First-principles data

With r²SCAN+rVV10, we obtain for a surface Si atom (bonded to 3 N, and to N of the adsorbate; 0.2 Å below the adsorbate-free surface's top heavy atom; one of 2 alike) beside intact adsorbed Ta(NtBu)(NEt2)3 on bare β-Si3N4(0001) (coverage 0.67 per nm²) (remark: the surface is metastable, as it has a lower form) a length of the shortest silicon–nitrogen bond of 1.64 Å, a maximum Si–N bond length of 1.82 Å and a surface–adsorbate Si–N bond length of 1.86 Å.